With r2SCAN meta-GGA, we obtain for monoclinic KNd2NbO6 (space group C2/m, monoclinic) an E_form of -3.2 eV/atom.